Computed values

Within r2SCAN meta-GGA, Ga2Nb5Sb (I4/mcm) is found to have a states at Fermi level with spin-orbit coupling of 0.20 per eV per atom. Within r2SCAN meta-GGA, Nb7Ti (I4/mmm) is found to have a plasma frequency of 6.34 eV, a rms Fermi velocity of 4.22 ×10⁵ m/s, a resistivity times mean free path of 5.50 ×10⁻¹⁶ Ω m², a lowest plasma frequency of 5.67 eV, a highest plasma frequency of 6.65 eV and a resistivity times mean free path along best axis of 4.98 ×10⁻¹⁶ Ω m². Ba3C2N4 (Immm) was studied in HSE06 hybrid DFT, where its calculated band gap equals 0.00 eV. Within r2SCAN meta-GGA, Cu3La4MoO12 (P21/m) is found to have a calculated band gap of 0.94 eV. O4TaV (P21/c) was studied in r2SCAN+U, where its bulk modulus equals 227 GPa. Hf4SnGeN2 (P-6m2) was studied in r2SCAN meta-GGA, where its states at Fermi level with spin-orbit coupling equals 0.37 per eV per atom. Within r2SCAN+U, Cs2UF6 (Immm) is found to have an effective density of valence states at 300 K of 1e+21 per cm³ and a distance to the next valence band of its spin of 0.20 eV. Within r2SCAN+rVV10 shifted to the HSE06 gap, Cd3Ge2K2S8 (C2) is found to have an onset of direct absorption at 1 per μm of 3.28 eV, a calculated onset above band gap of 0.45 eV, an onset of direct absorption at 10 per μm of 3.96 eV, a direct absorption at 589 nm of 0.00 per μm and an efficiency of an ideal solar cell 0.5 μm thick by direct absorption of 2.3 %.